InAlO3 (P63/mmc, hexagonal) was studied in r2SCAN meta-GGA, where its cell volume per atom equals 11 Å³ per atom.